r2SCAN+rVV10 run on 1,3-dimethylimidazol-2-ylidene adsorbed on dried amorphous SiO2, with strained, exposed Si and 1.4 free OH per nm², coverage 0.69 per nm², intact (remark: this method missed its lab check; one small patch, and a learned potential made the glass; the surface is metastable, as it has a lower form) finished: adsorption energy (negative if bound) = -2.86 eV